First-principles data

Calculations on K₃Co₂H₉ (P6₃/mmc) with r²SCAN yield an average K Bader charge of 0.82 e, an average Co Bader charge of 0.48 e and an average H Bader charge of -0.38 e.
With r²SCAN, we obtain for La₂CuZn₅ (Cmcm) a calculated bandgap energy of 0.00 eV.
Measurements on CuMg0.5Mn1.5O4 (alloy, spinel, Fd-3m) find a saturation moment per atom of 0.546 μB (4.2 K, treated at 700 C in N2, cooled very slowly). With r2SCAN+U, we obtain for Cu₂MgMn₃O₈ (P4₃32) a magnetization of 0.73 T.
With r²SCAN, we obtain for Fe₃Sn₇ (Im-3m) a density of states at the Fermi level with spin-orbit coupling of 0.62 per eV per atom.
Calculations on ScTiNiSi₂ (C2/m) with r²SCAN yield an unscreened plasma frequency of 2.91 eV, a root-mean-square Fermi velocity of 3.28 ×10⁵ m/s, a ρ_0 × λ of 20.0 ×10⁻¹⁶ Ω m², an ω_p,min of 2.58 eV, a largest intraband plasma frequency of 3.26 eV and a product of bulk resistivity and mean free path (ρ_0λ) along the optimal axis of 15.6 ×10⁻¹⁶ Ω m².
With r²SCAN, we obtain for CaZrTaIr₂ (I-4m2) an E_f of -0.69 eV per atom.
With r2SCAN+U+rVV10, we obtain for TlMnSnCl₅ (C2/c) a magnetic moment of 0.00 μ_B/atom.
With r²SCAN, we obtain for CaBi₃O₆ (R-3) a wavelength at the reflectance minimum of 690 nm and a reflectivity at the dip wavelength of 12 %.
Calculations on Y₂IrInC (P4/mmm) with r²SCAN yield a volume per atom of 20.0 A^3/atom.
With r²SCAN, we obtain for Cs₂LiAl₃F₁₂ (R-3m) a density-of-states mass of conduction electrons of 0.50 m_0, a conduction-band effective DOS at 300 K of 9e+18 per cm³, a gap to the next-higher conduction band of 1.42 eV, a hole eff. mass of 13 m_0, a density of states effective mass of holes of 23 m_0 and a valence-band effective DOS at 300 K of 2.8e+21 per cm³.
With r2SCAN+rVV10, we obtain for Cs₂KNp₃S₈ (R3m) a calculated bandgap energy of 0.56 eV.
With r²SCAN, we obtain for Sc₆Zn₂Al (Immm) a σ_abs/V for a small spherical nanoparticle in water at λ = 400–700 nm of 23 μm²/μm³ and a σ_abs/V for a small spherical nanoparticle in water at λ = 700–1350 nm of 5.2 μm²/μm³.
With r²SCAN, we obtain for Li₂MgRhO₄ (P2/m) an average Li Bader charge of 0.91 e, an average Mg Bader charge of 1.74 e, an average Rh Bader charge of 1.52 e and an average O Bader charge of -1.27 e.
Calculations on Fe₅Ga (Cmmm) with r²SCAN yield a Bader volume averaged over Fe sites of 11.9 Å^3 and a Bader volume averaged over Ga sites of 13.2 Å^3.
Calculations on Ta2NbW (P4/mmm) with r²SCAN yield a stiffness matrix element C11 of 300 GPa, a stiffness matrix element C12 of 195 GPa, a stiffness matrix element C13 of 173 GPa, a stiffness matrix element C33 of 316 GPa, a stiffness matrix element C44 of 52.1 GPa and a stiffness matrix element C66 of 74.7 GPa.
With r2SCAN+rVV10, we obtain for the 119Sn Mössbauer spectrum of Sn4AsSe6 (Cc) an average Mössbauer isomer shift (IS) referenced to CaSnO₃ or SnO₂ of 3.31 mm/s.
Calculations on Co₂Ru₂Ir₅ (P-1) with r²SCAN yield a size of the Ru NMR quadrupolar coupling C_Q of 19.9 MHz and a highest Ru NQR frequency of 5.97 MHz.
Calculations on Rb₃Ge₂Br₇ (P2₁/c) with r2SCAN+rVV10 yield a Bader volume averaged over Rb sites of 27.9 Å^3, a Bader volume averaged over Ge sites of 20.4 Å^3 and a Bader volume averaged over Br sites of 39.1 Å^3.
Calculations on vanadium dioxide fluoride (VO₂F) (P2₁2₁2₁) with r²SCAN yield a volume per atom of 13.4 A^3/atom.
Calculations on Ba₂PbB₆O₁₂ (R-3) with r2SCAN shifted to the HSE06 gap yield a refractive index n (λ → ∞) of 1.71, an optical permittivity ε_opt of 2.94, a real part of the complex refractive index at 589 nm of 1.74, a static electronic birefringence of 0.078, a Δn(589 nm) of 0.082 and an Abbe number V_d of 46.
With r²SCAN, we obtain for Zr₃CoAl₃Si₂ (P-62m) a calculated bandgap energy of 0.00 eV.
Calculations on MgCoIr (Imma) with r²SCAN yield a R(450 nm) of 60 %, a R(550 nm) of 62 %, a R(633 nm) of 61 % and a R(650 nm) of 61 %.
With r²SCAN, we obtain for Sr₄PdGa₃ (Pmm2) a stiffness matrix element C44 of 21.5 GPa, a stiffness matrix element C55 of 15.3 GPa and a stiffness matrix element C66 of 21.6 GPa.
Calculations on Cs₂NaAs₇ (P2₁/c) with r2SCAN+rVV10 shifted to the HSE06 gap yield a calculated onset energy in excess of the band gap E_g of 0.15 eV, a photon energy at which the direct absorption coefficient reaches 10 μm⁻¹ of 2.55 eV, an α_direct at λ = 589 nm of 0.00 per μm and an ideal solar conversion efficiency of a 0.5 micron thick PV cell without phonon-assisted absorption of 15.9 %.